gas-phase NH3 activation by RhCl(CO)2 through oxidative addition to yield RhH(NH2)Cl(CO)2 was studied in ωB97M-V//ωB97X-D3(BJ) (remark: this method missed its lab check on transition metals' reaction enthalpies), where its ΔH of reaction at 298 K equals 31.4 kJ mol⁻¹, its ΔrG(100 °C, 1 bar) equals 87.7 kJ mol⁻¹, its ΔrG(200 °C, 1 bar) equals 102.6 kJ mol⁻¹, its ΔrG(300 °C, 1 bar) equals 117.2 kJ mol⁻¹ and its ΔrG(400 °C, 1 bar) equals 131.5 kJ mol⁻¹.
Within ωB97M(2)//PBE0-D3(BJ), the gas-phase reaction Ti(OiPr)4 + H2 → TiH(OiPr)3 + iPrOH (remark: not checked against measurements) is found to have an enthalpy change of the reaction at 298 K of 144.0 kJ mol⁻¹.
the gas-phase reaction AlH2(CH3CH(CH3)O) → AlH3 + CH3C(CH3)O was studied in r2SCAN+rVV10//PBE0-D3(BJ) (remark: the same calculation in ωB97M-V missed its lab check), where its molar reaction enthalpy at 298 K equals 191.6 kJ mol⁻¹.
the gas-phase reaction SbH2(SH) → SbH + H2S was studied in CCSD(T)//PBE0-D3(BJ) (remark: not checked against measurements), where its enthalpy change of the reaction at 298 K equals 122.8 kJ mol⁻¹.
the metathesis reaction TaBr5 + AlI3 → TaBr4I + AlBrI2 in the gas phase was studied in CCSD(T)//ωB97X-D3(BJ) (remark: not checked against measurements), where its ΔH of reaction at 298 K equals -1.0 kJ mol⁻¹.
Within PW6B95-D3(BJ)//ωB97X-D3(BJ), the gas-phase ligand exchange MoCl4 + SiH(CH3)3 → MoHCl3 + SiCl(CH3)3 (remark: not checked against measurements) is found to have a ΔH of reaction at 298 K of -3.7 kJ mol⁻¹.
Within ωB97M-V//ωB97X-D3(BJ), the oxidative-addition channel of the gas-phase Ir(acac)(CO)2 + SiH2Cl2 reaction leading to Ir(SiH2Cl)(acac)Cl(CO)2 (acac: acetylacetonate) (remark: this method missed its lab check on transition metals' reaction enthalpies) is found to have a ΔH of reaction at 298 K of -6.4 kJ mol⁻¹, a ΔrG(100 °C, 1 bar) of 56.9 kJ mol⁻¹, a ΔrG(200 °C, 1 bar) of 74.7 kJ mol⁻¹, a ΔrG(300 °C, 1 bar) of 92.4 kJ mol⁻¹ and a ΔrG(400 °C, 1 bar) of 109.9 kJ mol⁻¹.
the gas-phase reaction Si(NEtMe)4 + NH3 → Si(NH2)(NEtMe)3 + HNEtMe was studied in ωB97M(2)//PBE0-D3(BJ) (remark: not checked against measurements), where its enthalpy change of the reaction at 298 K equals 9.0 kJ mol⁻¹.
gas-phase SiH2Cl2 activation by RhCl(PF3)2 through oxidative addition to yield Rh(SiH2Cl)Cl2(PF3)2 was studied in PBE0-D3(BJ)//ωB97X-D3(BJ) (remark: the same calculation in ωB97M-V missed its lab check on transition metals' reaction enthalpies; a species has a lower, rearranged form), where its ΔH of reaction at 298 K equals -51.7 kJ mol⁻¹.
the gas-phase reaction GaCl2(NEt2) → GaCl2(NHEt) + C2H4 was studied in ωB97M-V//PBE0-D3(BJ) in PySCF (remark: not checked against measurements), where its enthalpy change of the reaction at 298 K equals 76.2 kJ mol⁻¹.
the gas-phase reaction SiI3OCH3 → SiIOCH3 + I2 was studied in optB88-vdW//PBE0-D3(BJ) (remark: not checked against measurements), where its molar reaction enthalpy at 298 K equals 241.5 kJ mol⁻¹.
the gas-phase reaction TeH(vinyl) → TeH2 + C2H2 was studied in ωB97M(2)//PBE0-D3(BJ) (remark: not checked against measurements), where its enthalpy change of the reaction at 298 K equals 135.0 kJ mol⁻¹.
Within r2SCAN+rVV10//PBE0-D3(BJ), the gas-phase reaction RuO3 → RuO + O2 (remark: not checked against measurements; spin-orbit coupling is treated only roughly) is found to have a molar reaction enthalpy at 298 K of 468.0 kJ mol⁻¹.
the metathesis reaction SnCl4 + Al(CH3)3 → Sn(CH3)Cl3 + Al(CH3)2Cl in the gas phase was studied in r2SCAN-D4//ωB97X-D3(BJ) (remark: not checked against measurements), where its ΔH of reaction at 298 K equals -105.8 kJ mol⁻¹.
the gas-phase ligand exchange AlH(CH3)2 + AlCl3 → AlH(CH3)Cl + Al(CH3)Cl2 was studied in CCSD(T)//ωB97X-D3(BJ) (remark: not checked against measurements), where its ΔH of reaction at 298 K equals -29.4 kJ mol⁻¹.
the gas-phase reaction Ir(EtCp)(chd) + H2 → IrH(chd) + EtCpH (chd: 1,3-cyclohexadiene) was studied in r2SCAN-D4//PBE0-D3(BJ) (remark: not checked against measurements), where its enthalpy change of the reaction at 298 K equals 237.2 kJ mol⁻¹.
Within CCSD(T)//PBE0-D3(BJ), the gas-phase reaction AlH2(Me-amd) → AlH2(CH3) + CH3NCNCH3 (Me-amd: N,N'-dimethylacetamidinate) (remark: not checked against measurements) is found to have a molar reaction enthalpy at 298 K of 274.8 kJ mol⁻¹.
Within r2SCAN-D4//ωB97X-D3(BJ), the gas-phase reaction Ru(C2H5)Cp(CO)2 + B(OH)(OSiH3)2 → Ru(OB(OSiH3)2)Cp(CO)2 + C2H6 (second reactant: a molecular model of boron's hydroxyl; surface modeled: silica) (remark: not checked against measurements) is found to have a ΔH of reaction at 298 K of -20.6 kJ mol⁻¹.
Within PW6B95-D3(BJ)//ωB97X-D3(BJ), the metathesis reaction MoOCl4 + Si2H6 → MoH(O)Cl3 + SiH3SiH2Cl in the gas phase (remark: not checked against measurements) is found to have a ΔH of reaction at 298 K of -29.8 kJ mol⁻¹.
Within r2SCAN-D4//PBE0-D3(BJ), the gas-phase reaction Te(NHMe)2 → TeH(NHMe) + HN=CH2 (remark: not checked against measurements) is found to have an enthalpy change of the reaction at 298 K of 88.4 kJ mol⁻¹.
Within PBE0-D3(BJ), the gas-phase reaction Sn(OiPr)2 → SnH(OiPr) + Me2CO (remark: not checked against measurements) is found to have an enthalpy change of the reaction at 298 K of 138.6 kJ mol⁻¹ and an entropy change of the reaction at 298 K and 1 bar of 180 J/(mol K).
the gas-phase reaction CH3CH(OH)CH2NCH2 → CH3CHOH + CH2NCH2 was studied in ωB97M(2)//PBE0-D3(BJ) (remark: not checked against measurements), where its molar reaction enthalpy at 298 K equals 324.6 kJ mol⁻¹.
Within r2SCAN-D4//PBE0-D3(BJ), the gas-phase reaction SiH2(NHtBu)2 + HF → SiH2F(NHtBu) + tBuNH2 (remark: not checked against measurements) is found to have an enthalpy change of the reaction at 298 K of -91.6 kJ mol⁻¹.
Within r2SCAN-D4//PBE0-D3(BJ), the gas-phase reaction GaMe2(NEt2) → GaMe2(NHEt) + C2H4 (remark: not checked against measurements) is found to have an enthalpy change of the reaction at 298 K of 77.9 kJ mol⁻¹.